Task: estimate the PW6B95-D3(BJ)//ωB97X-D3(BJ) result for the gas-phase protolysis Ta(NH2)2F3 + NH3 → Ta(NH2)3F2 + HF (remark: the same calculation in ωB97M-V missed its lab check on activation energies; the saddle lies below the separated products).
Answer: enthalpy barrier at 298 K with respect to the free reactants on the singlet potential energy surface 58.3 kJ/mol

Q: What does BEEF-vdW on rev-vdW-DF2 geometries give for an ordered monolayer of C6H6O (R-OH → RO* + H*, R = phenyl, H* on a surface anion) on bare (101) surface of anatase TiO₂ (remark: not checked against measurements; a small difference, which magnifies errors)?
A: The energy change per molecule added on taking the packing density from 2.58 to 3.45 per nm² (negative if energy is released) is -1.1 eV and the energy change per molecule added on taking the packing density from 3.45 to 5.17 per nm² (negative if energy is released) is 0.0 eV.

Task: estimate the r2SCAN with HSE06 band edges result for Nb_Mg in sellaite (MgF₂) (μi = μi(pure element) for every species) (remark: not checked against measurements).
Answer: formation energy (EF = Eg/2) 3.46 eV and most stable charge state with the Fermi level at midgap 1 e

Task: estimate the RPBE + defect scattering theory result for F at a vacancy of Ru near Ru on Al's site in RuAl in Pm3̄m (remark: not checked against measurements; it's magnetic in only some functionals).
Answer: dρ_0/dc (c → 0) 14.9 μΩ cm per at.%

Task: estimate the PBEsol on r2SCAN geometries result for interstitial Mo in amorphous Na₂Si₂O₅ (charge state +1, EF at midgap, averaged over the lowest-energy site of each cell) (remark: not checked against measurements; a learned potential made the glass).
Answer: solution energy referenced to bulk Mo 3.37 eV and dissolution energy with respect to a free Mo atom -3.75 eV

Q: What does HSE06 on r2SCAN geometries give for an O atom (bonded to 3 In and 1 Ga; to 1 In and 2 Ga without the defect; 2.55 Å from the defect) at interstitial H (charge -1; as H on metal; nearest metals Zn at 1.7 Å, Zn at 1.9 Å, In at 2.3 Å, Ga at 2.4 Å and Zn at 3.1 Å) in amorphous In-Ga-Zn-O (In:Ga:Zn = 5:1:3) (remark: such values missed their lab check; a learned potential made the glass; usually not the lowest form at this charge)?
A: The NQCC C_Q for ¹⁷O is 3.27 MHz.

Task: estimate the ωB97X-D3(BJ) result for the gas-phase ligand exchange MoO2(acac)2 + Al(CH3)3 → MoO2(acac)(CH3) + Al(acac)(CH3)2 (acac: acetylacetonate).
Answer: d(Mo–C) of the new bond in the first product 2.13 Å, Mayer bond order (MBO) of the newly formed Mo–C bond in the first product 1.07, Mo Hirshfeld charge (first product) 0.91 e, distance between the newly bonded Al and O atoms in the second product 1.85 Å, Al–O Mayer bond order in the second product (new bond) 1.34 and q(Al) (Hirshfeld, second product) 0.50 e

Task: estimate the optB88-vdW on rev-vdW-DF2 geometries result for an ordered monolayer of the carboxylic acid C11H5F17O2 (R-COOH → RCOO* + ½ H2, R = 1H,1H,2H,2H-perfluorodecyl) on bare (110)-oriented niobium surface (remark: this kind of calculation missed its lab check; at one density or more, a carboxylate has bent over, and binds through its carbon too).
Answer: packing density with the lowest energy per molecule among 2.61, 3.26 and 3.72 3.26 molecules/nm²

Q: What does optB86b-vdW on r2SCAN geometries give for Sb impurity in Pd₂Si in P6̄2m (chemical potentials bounded by the elemental phases or spontaneous vacancy formation, competing compounds not considered) (remark: not checked against measurements; a lower, disordered structure isn't counted; this route is in doubt)?
A: The Q_int (equilibrium, Pd-rich, from the most stable site) is 5.59 eV and the Q_int (equilibrium, Si-rich, from the most stable site) is 3.57 eV.

Task: estimate the r2SCAN+rVV10 result for an individual Rh atom on the (111) surface of Pt (remark: this method missed its lab check on barriers).
Answer: Ea for hopping along the fast-diffusion direction 0.165 eV

Q: What does rev-vdW-DF2 give for the band of the symmetric Hf-N stretch of N bonded to two C and Hf (mixed with the rock of CH3 bonded to N; symmetric N-C stretch of CH3 bonded to N; one mode per cell) at the reacting site after the step Zn-O-H* + Hf(NMe2)4 → Zn-O-Hf(NMe2)3* + HNMe2 (earlier: ZnMe2 binds at O-H and loses Me as CH4, then H2O replaces the grafted group's Me with OH, releasing CH4) on α-cristobalite SiO2(101) with 4.9 single silanols per nm² (1.6 nm² cell) (remark: such values missed their lab check in r2SCAN+rVV10; the product may have lower forms)?
A: The harmonic frequency ω is 521 1/cm.

Task: estimate the r2SCAN on HSE06 geometries result for the S_O–Si_Hf center in monoclinic HfO₂ in P2₁/c (charge -1, spin 1/2, on the O site with 4 Hf at a mean 2.20 Å, about C1 symmetry, nucleus: O with 4 Hf at 2.13 to 2.34 Å, 5.01 Å from the atom with the most spin) (remark: this charge is never the stable one).
Answer: ¹⁷O quadrupole coupling constant -0.81 MHz and Voronoi spin population of the atom 0.017 electrons

Task: estimate the HSE06 result for In_Si near the a-SiO₂/a-InGaZnO₄ interface (distance to interface 1 = 1.4 Å, in a-SiO₂, O coordination number 4) (remark: one site in one model; this method missed its lab check).
Answer: isotropic 17O hyperfine parameter at the most spin-polarized atom in charge state +1 -24.7 MHz

Q: What does r2SCAN+rVV10 on rev-vdW-DF2 geometries give for an ordered monolayer of the silanetriol C6H8O3Si (O-H* + R-Si(OH)3 → O-Si(OH)2R* + H2O, R = phenyl) on hydroxylated monoclinic ZrO2(-111), with 4.5 bridging OH per nm² (2.25 molecules per nm², 1 per cell) (remark: not checked against measurements; the silanes aren't cross-linked; protons moved, so the layer isn't quite the equation's product; includes a rearrangement of the surface)?
A: The per-molecule reaction energy ΔEr (from the uncoated surface and gaseous reactant, ΔEr < 0 favorable) is -1.85 eV.

Task: estimate the PW6B95-D3(BJ)//ωB97X-D3(BJ) result for the product complex in the RuF₄ + GeH₃F abstraction channel of the gas-phase RuF₅ + GeH₃ reaction (quintet) (remark: not checked against measurements).
Answer: 298 K enthalpy referenced to the isolated reactants -343.5 kJ/mol

Task: estimate the PBEsol on HSE06 geometries result for N on Ge's site next to interstitial O in diamond-cubic Ge in Fd-3m (at the measured lattice, charge 0, spin 1/2, about C1 symmetry, nucleus: Ge with 3 Ge at 2.45 Å, with the most spin).
Answer: Voronoi spin population of the atom 0.329 electrons